According to r2SCAN on r2SCAN+rVV10 geometries, an F atom (in F5W; bonded to W, and to Hf of the surface; F-W 2.10 Å, F-surface Hf 2.13 Å; one of 2 alike) of the adsorbed product of the step O-H* + WF6 → O-WF5* + HF on hydroxylated monoclinic HfO2(-111), with 2.3 terminal OH and 2.3 bridging OH per nm² (coverage 0.76 per nm²) (remark: the product may have lower forms) has a Bader charge on F in the ground state of -0.71 e, a Bader charge of F with the core hole (hole charge included) of -0.01 e, a ΔN_Bader of the adsorbate (core-hole state minus ground state, overestimates charge transfer) of 0.23 and an initial-state F 1s CLS range over like atoms (max − min) of 0.08 eV.